Relaxed structures from a DFT study of SiH2Cl2 adsorbed on Ni/Si-terminated NiSi(111) precovered with 6.9 Cl per nm²

They can include metastable forms and reference structures, such as a clean host or a free molecule. Learned potentials proposed many of the starting structures, and made any amorphous part.

A slab (Cl10H2Ni42Si49), relaxed in rev-vdW-DF2 with the first 51 atoms held:
103
Lattice="12.2077 0 0 -3.6401 9.4845 0 0 0 27.5" pbc="T T F"
Si 10.925 0.632 6
Si 5.643 3.794 6
Si 0.36 6.955 6
Ni 10.224 2.833 6.214
Ni 4.942 5.995 6.214
Ni -0.341 9.156 6.214
Si 5.426 0.475 6.349
Si 0.144 3.637 6.349
Si 7.069 6.798 6.349
Si 1.746 1.488 6.425
Si 8.671 4.65 6.425
Si 3.389 7.811 6.425
Ni 3.874 2.291 6.56
Ni -1.409 5.453 6.56
Ni 5.516 8.614 6.56
Si 8.455 1.331 6.774
Si 3.172 4.492 6.774
Si -2.11 7.654 6.774
Ni 6.365 2.25 7.511
Ni 1.083 5.412 7.511
Ni 8.008 8.573 7.511
Ni -0.119 1.743 7.78
Ni 6.806 4.905 7.78
Ni 1.523 8.066 7.78
Si 9.998 2.662 8.517
Si 4.716 5.824 8.517
Si -0.567 8.985 8.517
Ni 2.372 1.702 8.731
Ni 9.297 4.863 8.731
Ni 4.015 8.025 8.731
Si 6.102 0.357 8.942
Si 4.499 2.505 8.866
Si 0.82 3.518 8.942
Si -0.783 5.667 8.866
Si 7.745 6.68 8.942
Si 6.142 8.828 8.866
Ni 8.229 1.16 9.077
Ni 2.947 4.321 9.077
Ni -2.336 7.483 9.077
Si 0.603 0.2 9.291
Si 7.528 3.361 9.291
Si 2.246 6.522 9.291
Ni 10.721 1.119 10.028
Ni 5.438 4.28 10.028
Ni 0.156 7.441 10.028
Ni 4.236 0.612 10.296
Ni -1.046 3.773 10.296
Ni 5.879 6.934 10.296
Si 2.147 1.531 11.033
Si 9.072 4.692 11.033
Si 3.789 7.854 11.033
Ni 1.44 3.745 11.189
Ni 8.367 6.93 11.223
Ni 6.704 0.59 11.274
Si 8.849 1.391 11.417
Si 5.157 2.399 11.394
Si 3.573 4.529 11.418
Si -1.704 7.702 11.419
Si 6.797 8.729 11.402
Si -0.121 5.555 11.458
Ni 2.036 6.325 11.54
Ni 0.389 0.049 11.577
Ni 7.319 3.211 11.576
Si -0.318 2.248 11.767
Si 6.627 5.409 11.759
Si 1.312 8.536 11.777
Ni 4.445 6.253 12.724
Ni 3.285 2.624 12.83
Ni 9.697 3.109 12.781
Ni 4.944 8.95 12.833
Ni -0.875 9.434 12.756
Ni -1.989 5.788 12.861
Si 1.286 3.529 13.537
Si 6.555 0.239 13.64
Ni 5.769 2.456 13.552
Ni 0.502 5.72 13.646
Si 8.219 6.669 13.566
Ni 7.377 8.823 13.582
Ni -0.493 1.897 13.912
Ni 6.454 5.046 13.911
Si 2.553 6.614 13.872
Ni 1.082 8.257 13.95
Si 0.875 0.009 13.995
Si 7.813 3.158 14.017
Si 4.297 4.248 14.085
Si 9.542 1.096 14.163
Si -1.057 7.422 14.188
Si 4.181 1.014 14.27
Si -1.067 4.162 14.284
Si 5.819 7.3 14.27
Cl 0.658 1.152 15.865
Cl 7.534 4.259 15.906
Cl 3.719 4.364 16.099
Cl 9.098 1.153 16.223
Cl -1.578 7.511 16.241
Cl 4.036 0.975 16.336
Cl 5.494 7.314 16.31
Cl -1.258 4.16 16.353
H 1.208 6.05 16.806
Si 1.327 6.455 18.226
Cl 2.529 8.126 18.302
H 0.033 6.773 18.871
Cl 2.202 4.914 19.273

A slab (Cl10H2Ni42Si49), relaxed in rev-vdW-DF2 with the first 51 atoms held:
103
Lattice="12.2077 0 0 -3.6401 9.4845 0 0 0 27.5" pbc="T T F"
Si 10.925 0.632 6
Si 5.643 3.794 6
Si 0.36 6.955 6
Ni 10.224 2.833 6.214
Ni 4.942 5.995 6.214
Ni -0.341 9.156 6.214
Si 5.426 0.475 6.349
Si 0.144 3.637 6.349
Si 7.069 6.798 6.349
Si 1.746 1.488 6.425
Si 8.671 4.65 6.425
Si 3.389 7.811 6.425
Ni 3.874 2.291 6.56
Ni -1.409 5.453 6.56
Ni 5.516 8.614 6.56
Si 8.455 1.331 6.774
Si 3.172 4.492 6.774
Si -2.11 7.654 6.774
Ni 6.365 2.25 7.511
Ni 1.083 5.412 7.511
Ni 8.008 8.573 7.511
Ni -0.119 1.743 7.78
Ni 6.806 4.905 7.78
Ni 1.523 8.066 7.78
Si 9.998 2.662 8.517
Si 4.716 5.824 8.517
Si -0.567 8.985 8.517
Ni 2.372 1.702 8.731
Ni 9.297 4.863 8.731
Ni 4.015 8.025 8.731
Si 6.102 0.357 8.942
Si 4.499 2.505 8.866
Si 0.82 3.518 8.942
Si -0.783 5.667 8.866
Si 7.745 6.68 8.942
Si 6.142 8.828 8.866
Ni 8.229 1.16 9.077
Ni 2.947 4.321 9.077
Ni -2.336 7.483 9.077
Si 0.603 0.2 9.291
Si 7.528 3.361 9.291
Si 2.246 6.522 9.291
Ni 10.721 1.119 10.028
Ni 5.438 4.28 10.028
Ni 0.156 7.441 10.028
Ni 4.236 0.612 10.296
Ni -1.046 3.773 10.296
Ni 5.879 6.934 10.296
Si 2.147 1.531 11.033
Si 9.072 4.692 11.033
Si 3.789 7.854 11.033
Ni 6.724 0.607 11.227
Ni 8.366 6.907 11.188
Ni 1.422 3.751 11.272
Si 8.86 1.38 11.419
Si 5.154 2.406 11.4
Si 3.567 4.554 11.417
Si -0.124 5.56 11.399
Si -1.708 7.69 11.418
Ni 0.394 0 11.535
Si 6.802 8.717 11.453
Ni 7.314 3.211 11.58
Ni 2.037 6.371 11.573
Si -0.328 2.213 11.777
Si 6.609 5.41 11.765
Si 1.342 8.569 11.765
Ni -0.84 9.416 12.724
Ni 3.301 2.63 12.833
Ni 9.693 3.11 12.755
Ni -1.997 5.788 12.833
Ni 4.414 6.271 12.785
Ni 4.936 8.949 12.86
Si 8.213 6.693 13.534
Si 6.574 0.34 13.569
Ni 5.736 2.495 13.58
Si 1.274 3.411 13.639
Ni 0.486 5.628 13.56
Ni 7.424 8.881 13.635
Si 0.905 0.284 13.863
Ni 6.442 5.056 13.909
Ni 1.159 8.216 13.921
Ni -0.556 1.936 13.95
Si 7.802 3.159 13.997
Si 2.53 6.342 14.016
Si -0.997 7.414 14.096
Si 9.511 1.097 14.189
Si 4.269 4.262 14.153
Si 4.169 0.985 14.27
Si -1.099 4.177 14.269
Si 5.862 7.322 14.285
Cl 7.585 4.3 15.865
Cl 2.258 7.433 15.913
Cl -1.606 7.542 16.111
Cl 9.035 1.184 16.241
Cl 3.828 4.335 16.209
Cl 3.839 1.013 16.319
Cl -1.239 4.142 16.338
Cl 5.707 7.339 16.351
H 0.359 1.086 16.779
Si 0.656 1.107 18.235
H 1.64 0.079 18.644
Cl 1.407 2.961 18.714
Cl 11.113 0.775 19.258

A slab (Cl10H2Ni42Si49), relaxed in rev-vdW-DF2 with the first 51 atoms held:
103
Lattice="12.2077 0 0 -3.6401 9.4845 0 0 0 27.5" pbc="T T F"
Si 10.925 0.632 6
Si 5.643 3.794 6
Si 0.36 6.955 6
Ni 10.224 2.833 6.214
Ni 4.942 5.995 6.214
Ni -0.341 9.156 6.214
Si 5.426 0.475 6.349
Si 0.144 3.637 6.349
Si 7.069 6.798 6.349
Si 1.746 1.488 6.425
Si 8.671 4.65 6.425
Si 3.389 7.811 6.425
Ni 3.874 2.291 6.56
Ni -1.409 5.453 6.56
Ni 5.516 8.614 6.56
Si 8.455 1.331 6.774
Si 3.172 4.492 6.774
Si -2.11 7.654 6.774
Ni 6.365 2.25 7.511
Ni 1.083 5.412 7.511
Ni 8.008 8.573 7.511
Ni -0.119 1.743 7.78
Ni 6.806 4.905 7.78
Ni 1.523 8.066 7.78
Si 9.998 2.662 8.517
Si 4.716 5.824 8.517
Si -0.567 8.985 8.517
Ni 2.372 1.702 8.731
Ni 9.297 4.863 8.731
Ni 4.015 8.025 8.731
Si 6.102 0.357 8.942
Si 4.499 2.505 8.866
Si 0.82 3.518 8.942
Si -0.783 5.667 8.866
Si 7.745 6.68 8.942
Si 6.142 8.828 8.866
Ni 8.229 1.16 9.077
Ni 2.947 4.321 9.077
Ni -2.336 7.483 9.077
Si 0.603 0.2 9.291
Si 7.528 3.361 9.291
Si 2.246 6.522 9.291
Ni 10.721 1.119 10.028
Ni 5.438 4.28 10.028
Ni 0.156 7.441 10.028
Ni 4.236 0.612 10.296
Ni -1.046 3.773 10.296
Ni 5.879 6.934 10.296
Si 2.147 1.531 11.033
Si 9.072 4.692 11.033
Si 3.789 7.854 11.033
Ni 6.725 0.607 11.227
Ni 8.365 6.907 11.187
Ni 1.421 3.751 11.274
Si 8.861 1.381 11.42
Si 5.153 2.406 11.4
Si 3.567 4.553 11.417
Si -0.124 5.56 11.397
Si -1.709 7.688 11.418
Ni 0.393 -0.001 11.534
Si 6.802 8.716 11.455
Ni 7.314 3.212 11.583
Ni 2.037 6.372 11.574
Si -0.33 2.212 11.779
Si 6.608 5.41 11.765
Si 1.343 8.569 11.762
Ni -0.838 9.416 12.719
Ni 3.299 2.629 12.831
Ni 9.694 3.112 12.755
Ni -1.997 5.787 12.832
Ni 4.415 6.269 12.784
Ni 4.937 8.949 12.862
Si 8.212 6.692 13.535
Si 6.574 0.342 13.57
Ni 5.73 2.494 13.581
Si 1.272 3.407 13.64
Ni 0.488 5.626 13.557
Ni 7.424 8.882 13.638
Si 0.907 0.288 13.858
Ni 6.442 5.05 13.908
Ni 1.163 8.215 13.918
Ni -0.56 1.935 13.956
Si 7.8 3.143 13.998
Si 2.532 6.339 14.017
Si -0.991 7.413 14.091
Si 9.506 1.098 14.196
Si 4.265 4.26 14.157
Si 4.166 0.982 14.271
Si -1.097 4.178 14.271
Si 5.863 7.319 14.284
Cl 7.584 4.294 15.861
Cl 2.257 7.431 15.913
Cl -1.619 7.569 16.091
Cl 3.817 4.328 16.213
Cl 3.816 1.009 16.309
Cl 9.02 1.171 16.258
Cl -1.246 4.192 16.346
Cl 5.707 7.327 16.349
H 0.091 1.225 16.686
Si -0.027 1.272 18.168
H 10.939 1.917 18.649
Cl 1.578 2.332 18.899
Cl 8.583 8.822 18.868

A slab (Cl10H2Ni42Si49), relaxed in rev-vdW-DF2 with the first 51 atoms held:
103
Lattice="12.2077 0 0 -3.6401 9.4845 0 0 0 27.5" pbc="T T F"
Si 10.925 0.632 6
Si 5.643 3.794 6
Si 0.36 6.955 6
Ni 10.224 2.833 6.214
Ni 4.942 5.995 6.214
Ni -0.341 9.156 6.214
Si 5.426 0.475 6.349
Si 0.144 3.637 6.349
Si 7.069 6.798 6.349
Si 1.746 1.488 6.425
Si 8.671 4.65 6.425
Si 3.389 7.811 6.425
Ni 3.874 2.291 6.56
Ni -1.409 5.453 6.56
Ni 5.516 8.614 6.56
Si 8.455 1.331 6.774
Si 3.172 4.492 6.774
Si -2.11 7.654 6.774
Ni 6.365 2.25 7.511
Ni 1.083 5.412 7.511
Ni 8.008 8.573 7.511
Ni -0.119 1.743 7.78
Ni 6.806 4.905 7.78
Ni 1.523 8.066 7.78
Si 9.998 2.662 8.517
Si 4.716 5.824 8.517
Si -0.567 8.985 8.517
Ni 2.372 1.702 8.731
Ni 9.297 4.863 8.731
Ni 4.015 8.025 8.731
Si 6.102 0.357 8.942
Si 4.499 2.505 8.866
Si 0.82 3.518 8.942
Si -0.783 5.667 8.866
Si 7.745 6.68 8.942
Si 6.142 8.828 8.866
Ni 8.229 1.16 9.077
Ni 2.947 4.321 9.077
Ni -2.336 7.483 9.077
Si 0.603 0.2 9.291
Si 7.528 3.361 9.291
Si 2.246 6.522 9.291
Ni 10.721 1.119 10.028
Ni 5.438 4.28 10.028
Ni 0.156 7.441 10.028
Ni 4.236 0.612 10.296
Ni -1.046 3.773 10.296
Ni 5.879 6.934 10.296
Si 2.147 1.531 11.033
Si 9.072 4.692 11.033
Si 3.789 7.854 11.033
Ni 6.723 0.601 11.229
Ni 1.443 3.755 11.217
Ni 8.36 6.925 11.239
Si 8.852 1.388 11.413
Si 5.15 2.4 11.403
Si 3.57 4.551 11.407
Si -0.117 5.557 11.415
Si -1.705 7.703 11.423
Si 6.799 8.728 11.396
Ni 0.397 0.058 11.616
Ni 7.31 3.207 11.577
Ni 2.028 6.378 11.589
Si -0.319 2.244 11.767
Si 6.598 5.402 11.77
Si 1.322 8.572 11.773
Ni -0.822 9.477 12.654
Ni 3.293 2.626 12.845
Ni 9.708 3.086 12.779
Ni -2.001 5.737 12.82
Ni 4.415 6.266 12.752
Ni 4.942 8.941 12.842
Si 6.587 0.337 13.568
Ni 5.741 2.489 13.572
Si 1.321 3.542 13.571
Ni 0.428 5.68 13.613
Si 8.199 6.596 13.579
Ni 7.399 8.781 13.561
Ni -0.401 1.829 13.918
Ni 6.422 5.012 13.918
Ni 1.144 8.195 13.931
Si 7.815 3.133 14.005
Si 2.525 6.262 13.995
Si -1.058 7.487 13.986
Si 9.591 1.083 14.133
Si -2.703 9.262 14.083
Si 4.233 4.252 14.174
Si 4.194 0.967 14.256
Si -1.061 4.092 14.264
Si 5.836 7.284 14.268
Cl 0.699 1.031 15.874
Cl 7.559 4.179 15.909
Cl 2.318 7.401 15.873
Cl 9.208 1.151 16.203
Cl 3.826 4.262 16.245
Cl 4.015 0.918 16.327
Cl -1.215 4.245 16.34
Cl 5.635 7.294 16.329
H -0.465 7.407 16.968
Cl 8.904 7.207 17.439
Si -1.367 7.284 18.139
H -1.108 6.083 18.966
Cl -1.138 8.951 19.32

A slab (Cl8Ni42Si48), relaxed in rev-vdW-DF2 with the first 51 atoms held:
98
Lattice="12.2077 0 0 -3.6401 9.4845 0 0 0 27.5" pbc="T T F"
Si 10.925 0.632 6
Si 5.643 3.794 6
Si 0.36 6.955 6
Ni 10.224 2.833 6.214
Ni 4.942 5.995 6.214
Ni -0.341 9.156 6.214
Si 5.426 0.475 6.349
Si 0.144 3.637 6.349
Si 7.069 6.798 6.349
Si 1.746 1.488 6.425
Si 8.671 4.65 6.425
Si 3.389 7.811 6.425
Ni 3.874 2.291 6.56
Ni -1.409 5.453 6.56
Ni 5.516 8.614 6.56
Si 8.455 1.331 6.774
Si 3.172 4.492 6.774
Si -2.11 7.654 6.774
Ni 6.365 2.25 7.511
Ni 1.083 5.412 7.511
Ni 8.008 8.573 7.511
Ni -0.119 1.743 7.78
Ni 6.806 4.905 7.78
Ni 1.523 8.066 7.78
Si 9.998 2.662 8.517
Si 4.716 5.824 8.517
Si -0.567 8.985 8.517
Ni 2.372 1.702 8.731
Ni 9.297 4.863 8.731
Ni 4.015 8.025 8.731
Si 6.102 0.357 8.942
Si 4.499 2.505 8.866
Si 0.82 3.518 8.942
Si -0.783 5.667 8.866
Si 7.745 6.68 8.942
Si 6.142 8.828 8.866
Ni 8.229 1.16 9.077
Ni 2.947 4.321 9.077
Ni -2.336 7.483 9.077
Si 0.603 0.2 9.291
Si 7.528 3.361 9.291
Si 2.246 6.522 9.291
Ni 10.721 1.119 10.028
Ni 5.438 4.28 10.028
Ni 0.156 7.441 10.028
Ni 4.236 0.612 10.296
Ni -1.046 3.773 10.296
Ni 5.879 6.934 10.296
Si 2.147 1.531 11.033
Si 9.072 4.692 11.033
Si 3.789 7.854 11.033
Ni 6.724 0.606 11.228
Ni 8.367 6.907 11.187
Ni 1.422 3.751 11.27
Si 8.86 1.379 11.419
Si 5.154 2.406 11.4
Si 3.567 4.553 11.416
Si -0.125 5.56 11.398
Si -1.708 7.69 11.419
Ni 0.396 0.001 11.538
Si 6.804 8.717 11.455
Ni 7.314 3.212 11.583
Ni 2.037 6.371 11.573
Si -0.329 2.212 11.775
Si 6.61 5.41 11.764
Si 1.34 8.569 11.765
Ni -0.842 9.415 12.727
Ni 3.3 2.629 12.831
Ni 9.693 3.111 12.753
Ni -1.997 5.787 12.833
Ni 4.416 6.27 12.781
Ni 4.936 8.949 12.862
Si 8.213 6.693 13.534
Si 6.573 0.341 13.57
Ni 5.731 2.494 13.581
Si 1.272 3.407 13.633
Ni 0.488 5.627 13.558
Ni 7.424 8.882 13.637
Si 0.906 0.285 13.875
Ni -0.56 1.934 13.946
Ni 6.443 5.05 13.906
Ni 1.16 8.215 13.922
Si 7.802 3.144 13.997
Si 2.533 6.341 14.013
Si -0.994 7.41 14.097
Si 9.507 1.096 14.197
Si 4.266 4.261 14.152
Si 4.165 0.984 14.273
Si -1.096 4.175 14.266
Si 5.863 7.318 14.28
Cl 7.596 4.295 15.86
Cl 2.258 7.435 15.909
Cl -1.606 7.536 16.107
Cl 3.822 4.332 16.211
Cl 3.817 1.009 16.314
Cl 9.045 1.171 16.256
Cl -1.215 4.125 16.338
Cl 5.698 7.321 16.346
